We ran DFT-r2SCAN on the (110) surface plane of tetragonal hafnium titanium carbide HfTiC$_2$ (space group P4/mmm, No. 123) (4.5 Å film) and found that its density of states within about 0.2 eV of the Fermi energy is 0.073 states/eV per atom.